First-principles data

1. RuSi (Pm-3m), dissolved V, rich limits set by the pure elements or spontaneous vacancies, ignoring other compounds: optB86b-vdW on r2SCAN geometries (remark: the same calculation in r2SCAN missed its lab check; the lone guest isn't fully relaxed; this route is in doubt) Ru-rich equilibrium activation enthalpy of diffusion via V_Ru, with its most stable site as the zero of energy 4.96 eV, equilibrium activation energy Q for diffusion via Ru vacancies in the Si-rich limit, measured from its lowest-energy site 3.92 eV